First-principles data

With PBEsol, we obtain for cubic BaCl2 (#225) (at 2 GPa) (remark: without LO-TO splitting) a highest zone-center phonon of 181 cm⁻¹. Calculations on ScInN2 (P4/mmm) with LDA (remark: doubtful) yield a hole mass (harmonic mean over directions) of 0.500 m_e.